First-principles data

BEEF-vdW run on InGaP₂ [No. 166], neutral indium vacancy, 32-atom simulation cell (remark: doubtful: the moment doesn't fit the electron count, so bands are partly filled on this k-mesh) finished: net magnetic moment of the simulation cell (spin only) = 0.557 μ_B, max. atomic spin moment ms = 0.057 μ_B
GGA-PBEsol run on SrSiAs2 [I-42d], (110) surface, 5.0 Å film finished: γ_surf = 0.56 J/m2
GGA-PBEsol run on (110)-oriented Cr₃C₂ surface [No. 63], 5.3 Å slab finished: electronic density of states near the Fermi level (within about 0.2 eV) = 0.826 states/eV per atom
HSE run on Hf₆NiTe₂ [No. 157], neutral antisite nickel on the hafnium sublattice (14-fold site), 27-atom simulation cell finished: electronic density of states near the Fermi level (within about 0.4 eV) = 0.447 states/eV per atom
HISS+SOC run on (010)-oriented La₂AlSi surface [No. 38], 4.5 Å slab (remark: doubtful: it includes the strain energy of another functional's geometry) finished: γ_surf = 1.14 J/m2
DFT-LDA run on Ca₆ZnAl [No. 12] finished: electronic density of states near the Fermi level (within about 0.4 eV) = 0.907 states/eV per atom
DFT-LDA run on La₂BiO₂ [No. 139], carbon on the oxygen site, 1 out of 10 (remark: doubtful) finished: substitutional energy = 9.23 eV
HSE run on Zr₂Au₂AlGa [No. 115] finished: G_VRH = 60.46 GPa, isotropic Young's modulus in the Voigt–Reuss–Hill (VRH) scheme = 156.8 GPa, alloy formation enthalpy from the F4̄3m parent compounds ZrAuGa and ZrAuAl = -0.325 meV/atom, νH = 0.297, longitudinal acoustic velocity (polycrystalline average) = 4.804 km/s, isotropic aggregate VS = 2.582 km/s
r²SCAN run on BaTaRhO₆ [No. 149] finished: net spin moment = 0.22 μB/atom
OFR2 run on Cs₂ThCl₆ [No. 225], rubidium on the cesium site, 1 out of 8 (remark: doubtful: it includes the strain energy of another functional's geometry) finished: substitutional energy = 0.29 eV
MVS run on Ca₃Pt₂Rh₂Ge₄ [No. 71], neutral antisite rhodium on the germanium sublattice (3-fold site), 33-atom simulation cell finished: electronic density of states near the Fermi level (within about 0.4 eV) = 0.400 states/eV per atom
r²SCAN run on Co₄NiCu [No. 146] finished: lattice constant a = 4.287 Å, unit-cell parameter c = 12.23 Å